Formula & Space group & System & Method & AMSET-calculated electron mobility μ_e at 600 K [cm² V⁻¹ s⁻¹] & Second-best-axis μ_n at 600 K computed with AMSET [cm² V⁻¹ s⁻¹] & Polar optical phonon (POP) fraction of intrinsic electron scattering at 600 K [%] & Fröhlich scattering rate for electrons in the pristine material at 600 K [per ps] & Electron drift mobility μ computed using AMSET at a carrier density of 10¹⁹ cm⁻³ and 600 K [cm² V⁻¹ s⁻¹] & Electrical conductivity σ calculated with AMSET for 10¹⁹ cm⁻³ electron doping at 600 K [S/cm] \\
\hline
tetragonal Ba₄Bi₂Te & I4̄2d, no. 122 & temperature: 600, bands: hse06, carriers: electrons, doping: 19 & AMSET without the carriers' screening of phonons (r2SCAN's bands fitted to HSE06's, with spin-orbit coupling) & 6 & 5 & 97 & 286.5 & 5 & 9 \\
SrNiO3 & C2/m & temperature: 600, bands: hse06, carriers: electrons, doping: 19 & AMSET without the carriers' screening of phonons (r2SCAN's bands fitted to HSE06's, with spin-orbit coupling) & 2 & 2 & 99 & 334.9 & 2 & 3 \\
trigonal Te₇S & P3₂21, no. 154 & temperature: 600, bands: hse06, carriers: electrons, doping: 19 & AMSET without the carriers' screening of phonons (r2SCAN's bands fitted to HSE06's, with spin-orbit coupling) & 181 & 143 & 79 & 27.0 & 139 & 223 \\
Hg2GeTe4 & I-4 & temperature: 600, bands: hse06, carriers: electrons, doping: 19 & AMSET without the carriers' screening of phonons (r2SCAN's bands fitted to HSE06's, with spin-orbit coupling) & 315 & 320 & 94 & 41.0 & 176 & 283 \\
monoclinic Au₂SbAsTe₂ & Cc, no. 9 & temperature: 600, bands: hse06, carriers: electrons, doping: 19 & AMSET without the carriers' screening of phonons (r2SCAN's bands fitted to HSE06's, with spin-orbit coupling) & 590 & 483 & 75 & 9.1 & 421 & 676 \\
monoclinic In₂Se₃ & Cc, no. 9 & temperature: 600, bands: hse06, carriers: electrons, doping: 19 & AMSET without the carriers' screening of phonons (r2SCAN's bands fitted to HSE06's, with spin-orbit coupling) & 13 & 15 & 91 & 238.3 & 12 & 20 \\
trigonal Cs₂NaSn₃Sb₃ & P3m1, no. 156 & temperature: 600, bands: hse06, carriers: electrons, doping: 19 & AMSET without the carriers' screening of phonons (r2SCAN's bands fitted to HSE06's, with spin-orbit coupling) & 66 & 86 & 86 & 64.9 & 55 & 88 \\
orthorhombic InSe & Pnnm, no. 58 & temperature: 600, bands: hse06, carriers: electrons, doping: 19 & AMSET without the carriers' screening of phonons (r2SCAN's bands fitted to HSE06's, with spin-orbit coupling) & 76 & 43 & 93 & 96.7 & 67 & 108 \\